DFT results

At the r2SCAN level, Zr$_3$Ti$_3$In$_2$C$_2$ (P$\bar{4}$m2) ((001) biaxial strain, ε$_∥$ = +2.25%, ε$_⊥$ = 0) shows a density of states within about 0.2 eV of the Fermi level of 0.672 states/eV per atom.
At the r2SCAN+rVV10 level, ZrPtSb$_2$Br$_2$ (Pm) shows a density of states within about 0.2 eV of the Fermi level of 0.351 states/eV per atom.
At the PBE level, La$_2$RuAlO$_6$ (R$\bar{3}$) (-1% [0001] uniaxial strain) shows a density of states within about 0.2 eV of the Fermi level of 0.469 states/eV per atom, a spin polarisation near the Fermi level of -93.24 %, a largest spin moment on one atom of 0.738 μB, an energy relative to the unstrained cell of 0.717 meV/atom and a uniaxial stress, positive in tension of -1.761 GPa.
According to LDA, Pb$_2$RuTaO$_6$ (P4/mmm) (-1% [001] uniaxial strain) has a density of states within about 0.2 eV of the Fermi level of 0.376 states/eV per atom, a spin polarisation near the Fermi level of -21.44 % and a largest spin moment on one atom of 0.549 μB.